Calculated properties

According to BEEF-vdW, LaSn$_2$Ge$_2$ (P-3m1) has an average volume per atom of 28 A^3/atom.
When unstrained HfO2 (phase not stated) is measured, the band gap is 6.0 eV. According to DFT-r2SCAN, HfO$_2$ (Pca2$_1$) (uniaxial strain ε = +0.5% along [100]) has a computed VBM–CBM gap of 4.9 eV.